First-principles data

Calculations on La–Gd co-doped polar o-phase ZrO2 (Pca2_1) with La on 6.25% and Gd on 6.25% of cation sites, compensated by vacancies on 3.12% of O sites (stress-free, one quasi-random Zr28La2Gd2O62 cell, single domain, axis 1 the long one and 3 along the polarization as counted from fluorite) with DFT-r2SCAN (remark: not checked against measurements; the polar phase is strongly distorted; functionals disagree widely) yield a piezoelectric constant d33,f of a clamped film (along c) of 0.20 pm/V.

With DFT-PBEsol, we obtain for wurtzite AlN with Lu on 33.3% of the cation sites ((0001) film at +3% biaxial strain, one quasi-random Al32Lu16N48 cell, single domain) (remark: the same calculation in r2SCAN+rVV10 missed its lab check) a piezoelectric constant d33,f of a clamped film (along its normal) of 19.43 pm/V.

With DFT (LDA), we obtain for calcium-doped Hf0.5Zr0.5O2 in the polar Pca2_1 phase, Ca on 3.12% of cation sites with compensating V_O on 1.56% of O sites ((001) film at 0% biaxial strain, one quasi-random Zr16Hf15CaO63 cell, single domain, axis 1 the long one and 3 along the polarization as counted from fluorite) (remark: not checked against measurements) a piezoelectric constant d33,f of a clamped film (along its normal) of -3.86 pm/V.

Calculations on w-GaN:Lu with Lu at 8.33% of cation sites ((0001) film at 0% biaxial strain, one quasi-random Ga44Lu4N48 cell, single domain) with DFT (LDA) (remark: the same calculation in r2SCAN+rVV10 missed its lab check) yield a piezoelectric constant d33,f of a clamped film (along its normal) of 3.03 pm/V.

Calculations on polar orthorhombic (Pca21) ZrO2 with Ti on 18.8% of the cation sites (stress-free, one quasi-random Zr26Ti6O64 cell, single domain, axis 1 the long one and 3 along the polarization as counted from fluorite) with DFT-HSE06 (remark: not checked against measurements; functionals disagree widely) yield a piezoelectric constant d33,f of a clamped film (along c) of -6.36 pm/V.

With DFT-PBEsol, we obtain for wurtzite AlN alloyed with Ca and Hf at 8.33% and 8.33% of the cation sites, respectively ((0001) film at 0% biaxial strain, one quasi-random Al40Ca4Hf4N48 cell, single domain) (remark: the same calculation in r2SCAN+rVV10 missed its lab check) a piezoelectric constant d33,f of a clamped film (along its normal) of 6.89 pm/V.

Calculations on polar orthorhombic (Pca21) Hf0.5Zr0.5O2 with Y on 6.25% of the cation sites and Ta on 6.25% of the cation sites ((001) film at 0% biaxial strain, one quasi-random Hf14Zr14Y2Ta2O64 cell, single domain, axis 1 the long one and 3 along the polarization as counted from fluorite) with DFT-r2SCAN (remark: not checked against measurements) yield a piezoelectric constant d33,f of a clamped film (along its normal) of -3.72 pm/V.

Calculations on polar orthorhombic (Pca21) ZrO2 with Ce on 6.25% of the cation sites ((111) film at -1% biaxial strain, one quasi-random Zr30Ce2O64 cell, single domain, axis 1 the long one and 3 along the polarization as counted from fluorite) with DFT-PBEsol (remark: not checked against measurements) yield a piezoelectric constant d33,f of a clamped film (along its normal) of -3.39 pm/V.

With DFT-r2SCAN, we obtain for wurtzite GaN with B on 16.7% of the cation sites ((0001) film at +2% biaxial strain, one quasi-random Ga40B8N48 cell, single domain) (remark: the same calculation in r2SCAN+rVV10 missed its lab check) a piezoelectric constant d33,f of a clamped film (along its normal) of 2.19 pm/V.

With DFT-PBEsol, we obtain for wurtzite AlN alloyed with Mg and Hf at 16.7% and 16.7% of the cation sites, respectively ((0001) film at -1% biaxial strain, one quasi-random Al32Mg8Hf8N48 cell, single domain) (remark: the same calculation in r2SCAN+rVV10 missed its lab check) a piezoelectric constant d33,f of a clamped film (along its normal) of 8.96 pm/V.

Calculations on yttrium-doped Hf0.5Zr0.5O2 in the polar Pca2_1 phase, Y on 12.5% of cation sites with compensating V_O on 3.12% of O sites ((111) film at -2% biaxial strain, one quasi-random Hf14Zr14Y4O62 cell, single domain, axis 1 the long one and 3 along the polarization as counted from fluorite) with DFT-r2SCAN (remark: not checked against measurements) yield a piezoelectric constant d33,f of a clamped film (along its normal) of -2.57 pm/V.

Calculations on Pca2₁ HfO2 with 6.25% Ce on the cation sites ((001) film at +2% biaxial strain, one quasi-random Hf30Ce2O64 cell, single domain, axis 1 the long one and 3 along the polarization as counted from fluorite) with DFT-r2SCAN (remark: not checked against measurements) yield a piezoelectric constant d33,f of a clamped film (along its normal) of -6.01 pm/V.

Calculations on polar orthorhombic (Pca21) Hf0.5Zr0.5O2 with Sr on 3.12% of the cation sites and compensating vacancies on 1.56% of the O sites ((111) film at +2% biaxial strain, one quasi-random Zr16Hf15SrO63 cell, single domain, axis 1 the long one and 3 along the polarization as counted from fluorite) with r2SCAN+rVV10 (remark: not checked against measurements) yield a piezoelectric constant d33,f of a clamped film (along its normal) of -1.07 pm/V.

With DFT (LDA), we obtain for w-GaN:B with B at 4.17% of cation sites ((0001) film at +1% biaxial strain, one quasi-random Ga46B2N48 cell, single domain) (remark: the same calculation in r2SCAN+rVV10 missed its lab check) a piezoelectric constant d33,f of a clamped film (along its normal) of 2.24 pm/V.

Calculations on polar orthorhombic (Pca21) Hf0.5Zr0.5O2 with Mg on 3.12% of the cation sites and compensating vacancies on 1.56% of the O sites ((001) film at +3% biaxial strain, one quasi-random Zr16Hf15MgO63 cell, single domain, axis 1 the long one and 3 along the polarization as counted from fluorite) with DFT (LDA) (remark: not checked against measurements) yield a piezoelectric constant d33,f of a clamped film (along its normal) of -6.94 pm/V.

Calculations on w-AlN:La with La at 33.3% of cation sites ((0001) film at -2% biaxial strain, one quasi-random Al32La16N48 cell, single domain) with DFT-PBEsol (remark: the same calculation in r2SCAN+rVV10 missed its lab check) yield a piezoelectric constant d33,f of a clamped film (along its normal) of 3.69 pm/V.